DFT results

Formula  Symmetry  Method  Remark  Result
Gd2Te4SO14  P-1  r²SCAN  -  formation energy -1.9 eV/atom
Zr6Co2Al  Immm  r²SCAN  -  formation energy -0.2 eV/atom
SrCaPd2Zn  Imm2  r²SCAN  -  lightness (L*) 76; CIELAB red-green coordinate a* -4; b* (CIELAB color) 6; colour coordinate C* (CIELAB) 7
C2H12Fe2N2O10P2  P21/c  r²SCAN+U+rVV10  -  C44 23.0 GPa; C55 22.3 GPa; C66 34.1 GPa; C15 8.5 GPa; C25 4.6 GPa; C35 17.4 GPa
KSr2IrH8  P-3m1  r²SCAN  -  conduction-band density-of-states effective mass 4.1 m_0; effective density of states for electrons at room temperature 2.1e+20 per cm³; energy separation between the two lowest conduction bands 1.18 eV; effective mass of holes 0.61 m_0; mh* (DOS) 0.62 m_0; Nv at room temperature 1.2e+19 per cm³
CdMn2(P2O7)2  P-1  r²SCAN+U  -  Bader volume averaged over Cd sites 15.2 Å³; Bader volume averaged over Mn sites 7.9 Å³; Bader volume averaged over P sites 2.8 Å³; Bader volume averaged over O sites 14.8 Å³
ZrPt8  I4/mmm  r²SCAN  metallic, and in good metals electrons carry most of the heat  Pugh's ratio B/G 3.00; longitudinal elastic wave velocity (vl) 4.35 km/s; sound velocity vT (shear mode) 2.09 km/s; average speed of sound 2.35 km/s; θD 279 K; κL,min 0.76 W/(m·K)
Cs2GaSb2  Pnma  r²SCAN+rVV10  -  conduction-band density-of-states effective mass 1.1 m_0; effective density of states for electrons at room temperature 2.9e+19 per cm³; energy separation between the two lowest conduction bands 0.02 eV; effective mass of holes 1.3 m_0; mh* (DOS) 2.4 m_0; Nv at room temperature 9.1e+19 per cm³
Mg3Pt2  Immm  r²SCAN  -  ε′(633 nm) -1.3; ε″(633 nm) 8.2
TiV3Se8  R-3m  r²SCAN+rVV10  -  magnetic polarization J 0.16 T; spin polarisation at the Fermi level 56 %
SrIrInGa  R3m  r²SCAN  -  Ir 5d orbital occupancy per atom 8.3; occupied Ir 5d band center relative to the Fermi level -2.30 eV; In 5s orbital occupancy per atom 1.3; occupied In 5s band center relative to the Fermi level -5.45 eV; In 5p orbital occupancy per atom 2.2; occupied In 5p band center relative to the Fermi level -2.68 eV
SrInBi  P3m1  r²SCAN+rVV10  -  conduction-band density-of-states effective mass 1.0 m_0; effective density of states for electrons at room temperature 2.6e+19 per cm³; energy separation between the two lowest conduction bands 0.77 eV; effective mass of holes 0.20 m_0; mh* (DOS) 1.2 m_0; Nv at room temperature 3.3e+19 per cm³